DFT (r2SCAN) run on trigonal CuMg₃₁O₇₂V₁₅W [P3, no. 143] finished: volume per atom = 10.0 Å³ per atom
r2SCAN+rVV10 run on NaNdSe2 [R-3m], (0001) surface finished: γ_surf = 0.55 J/m^2
DFT (r2SCAN) run on tetragonal Al₂TiV [I4/mmm, no. 139] finished: volume per atom = 15.3 Å³ per atom
hybrid DFT (HSE06) run on monoclinic AgLu₁₅O₅₆Ti₁₆ [C2/m, no. 12] finished: computed electronic band gap = 1.98 eV
r2SCANh run on rhombohedral O₂₄P₆TaTeTi₂ [R3, no. 146] finished: computed electronic band gap = 2.59 eV
DFT (r2SCAN) run on EuTiO3 [I4/mcm], (100) surface (remark: on (100), with the saddle 0.59 eV below the gas) finished: kinetic barrier to dissociative adsorption of NH₃ gas with the r2SCAN meta-GGA = 0.00 eV
DFT (r2SCAN) run on In31CmO48 [R-3] finished: formation energy per atom = -1.89 eV/atom
DFT (r2SCAN) run on V2Mn [P-3m1] finished: volume per atom = 12.8 Å³ per atom
DFT (r2SCAN) run on NaYSiO4 [Pnma] finished: formation energy per atom = -3.22 eV/atom
DFT (r2SCAN) run on monoclinic O₁₆Sr₄Ti₃Zr₃ [C2, no. 5], (001) surface finished: γ_surf = 0.98 J/m^2
the study of adsorption in HSE06+D4 (starting from r2SCAN's structures) run on orthorhombic Cr2Mo3O12 [Pbcn], (100) surface, slab: large finished: HSE06-D4 adsorption energy of OH = 1.21 eV
r2SCAN+rVV10 run on triclinic CsS₅Se₄ [P1̄, no. 2] finished: volume per atom = 28.9 Å³ per atom
DFT (r2SCAN) run on tetragonal Ba₄LaSbSe₄ [I4/m, no. 87], (310) surface finished: ionization potential = 3.47 eV
r2SCAN+rVV10 run on MoOF4 [P21/c] finished: position of the hole polaron level relative to the valence band edge = 3.63 eV, self-trapping energy of the hole polaron = 1.31 eV, activation energy for hole hopping = 0.35 eV
DFT (r2SCAN) run on tetragonal KNb₂O₆Rb [P4mm, no. 99] finished: theoretical density = 5.05 g/cm³, decomposition energy (negative if stable) = 19 meV per atom, cohesive energy of the solid = 5.88 eV/atom
DFT (r2SCAN) run on tetragonal tungsten disilicide, (110) surface finished: γ_surf = 2.44 J/m^2
DFT (r2SCAN) run on trirutile iron tellurate, (110) surface, on: anion finished: energy of adsorption E_ad of H bound to an anion = -1.85 eV
r2SCAN+rVV10 run on orthorhombic Ba₂InScTe₅ [Cmc2₁, no. 36] finished: total magnetic moment per atom = 0.00 μB/atom
DFT (r2SCAN) run on cubic AuGaMg [F4̄3m, no. 216], (111) surface finished: γ_surf = 0.83 J/m^2
DFT (r2SCAN) run on orthorhombic C₄HfNb₂Ti [Cmmm, no. 65] finished: total magnetic moment per atom = 0.00 μB/atom
DFT (r2SCAN) run on hexagonal C₃CrTi₂ [P6₃/mmc, no. 194] finished: formation energy per atom = -0.63 eV/atom
r2SCAN+rVV10 run on Ca3CdSe3S [Pm-3m] finished: computed minimum direct band gap = 0.42 eV
hybrid DFT (HSE06) run on tetragonal AlCuS₄Zn₂ [I4̄, no. 82] finished: formation energy per atom = -0.97 eV/atom
DFT (r2SCAN) run on Ti3Ta18Nb3Hg5Cd [Cm] finished: volume per atom = 18.5 Å³ per atom